First-principles data

compound; space group; system; method; remark; electron effective mass [mₑ]
InScZnO4; R3m; -; PBEsol; -; 0.26
ZrSnS4; -; sheet; GLLB-SC; -; 0.34
Sr2GeMnO6; P-3m1; at 6 GPa; r2SCAN; not the ground state; 2.13
PbSiS4; P-4m2; -; PBE+D3(BJ); -; 0.19